compound; system; theory; remark; result
amorphous SiO2 with 4.1 OH/nm²; hexafluoroacetylacetone (enol) adsorbed, 10 Pa gas pressure, 1.45 nm² cell; transition-state theory on rev-vdW-DF2//r2SCAN+rVV10; "not checked against measurements; one patch of a glass that a learned potential made; the slab has a lower form"; log10 of the equilibrium fractional coverage of the molecular (non-dissociated) precursor state at 250 °C, ignoring its reactions -7.5
amorphous Al2O3 with 7.2 OH/nm²; "tetrakis(dimethylamido)hafnium adsorbed on a full inhibitor layer of bis(dimethylamino)dimethylsilane (bound by SiMe2(NMe2)2 + H* → SiC4H12N* + C2H7N; 1.8 per nm²), 10 Pa gas pressure, 1.11 nm² cell"; transition-state theory on ωB97M-V//r2SCAN+rVV10; "not checked against measurements; one patch of a glass that a learned potential made; the slab has a lower form; with estimated vibrations"; log10 of the equilibrium fractional coverage of the molecular (non-dissociated) precursor state at 250 °C, ignoring its reactions -9.2
bare (0001) face of ruthenium; "bis(ethylcyclopentadienyl)ruthenium adsorbed on a full inhibitor layer of diethyl disulfide (bound by Et2S2 → 2 C2H5S*; 2.5 per nm²), less one molecule per cell,, 10 Pa gas pressure, 1.57 nm² cell"; transition-state theory on optB88-vdW//r2SCAN+rVV10; "not checked against measurements; with estimated vibrations"; log10 of the equilibrium fractional coverage of the molecular (non-dissociated) precursor state at 250 °C, ignoring its reactions -3.1
bare (110) face of molybdenum; "MoO2Cl2 adsorbed on a full inhibitor layer of butylamine (bound by BuNH2 → C4H10N* + ½ H2; 5.9 per nm²), 10 Pa gas pressure, 1.54 nm² cell"; transition-state theory on r2SCAN+rVV10; "not checked against measurements; it binds more strongly between the inhibitors; the adsorbed precursor is ionized, so this holds only at about one per cell; with estimated vibrations"; log10 of the equilibrium fractional coverage of the molecular (non-dissociated) precursor state at 400 °C, ignoring its reactions -7.9
amorphous HfO2 with 6.7 OH/nm²; "(cyclopentadienyl)tris(dimethylamido)hafnium adsorbed on a full inhibitor layer of hexanethiol (bound by HexSH + OH* → C6H13S* + H2O; 4.2 per nm²), 10 Pa gas pressure, 1.19 nm² cell"; transition-state theory on rev-vdW-DF2//r2SCAN+rVV10; "not checked against measurements; one patch of a glass that a learned potential made; with estimated vibrations"; log10 of the equilibrium fractional coverage of the molecular (non-dissociated) precursor state at 250 °C, ignoring its reactions -9.9
NH/TiN(111) (1 ML, adsorbed at the next-layer N sites); MoCl5 adsorbed, 10 Pa gas pressure, 0.93 nm² cell; transition-state theory on rev-vdW-DF2//r2SCAN+rVV10; "not checked against measurements; crowded by its periodic images; the adsorbed molecule is an ion"; log10 of the equilibrium fractional coverage of the molecular (non-dissociated) precursor state at 250 °C, ignoring its reactions 0.0
bare (110) face of tungsten; trimethoxy(propyl)silane adsorbed, 10 Pa gas pressure, 1.13 nm² cell; transition-state theory on rev-vdW-DF2//r2SCAN+rVV10; "this method missed its lab check on desorption; the adsorbed molecule has a nearly broken bond"; log10 of the equilibrium fractional coverage of the molecular (non-dissociated) precursor state at 250 °C, ignoring its reactions 0.0
a-Si3N4 with 4.3 NH2/nm² and 4.3 NH/nm²; "(cyclopentadienyl)tris(dimethylamido)hafnium adsorbed on a full inhibitor layer of benzotriazole (bound by benzotriazole + NH2* → C6H4N3* + NH3; 3.4 per nm²), 10 Pa gas pressure, 1.16 nm² cell"; transition-state theory on rev-vdW-DF2//r2SCAN+rVV10; "not checked against measurements; one patch of a glass that a learned potential made; the slab has a lower form; with estimated vibrations"; log10 of the equilibrium fractional coverage of the molecular (non-dissociated) precursor state at 250 °C, ignoring its reactions -9.6
bare (111) face of copper; "tricarbonyl(trimethylenemethane)ruthenium adsorbed on a full inhibitor layer of acetylacetone (enol) (bound by Hacac → C5H7O2* + ½ H2; 2.7 per nm²), less one molecule per cell,, 10 Pa gas pressure, 1.48 nm² cell"; transition-state theory on rev-vdW-DF2//r2SCAN+rVV10; "not checked against measurements; the inhibitors move aside, over an unknown barrier; with estimated vibrations"; log10 of the equilibrium fractional coverage of the molecular (non-dissociated) precursor state at 250 °C, ignoring its reactions -8.5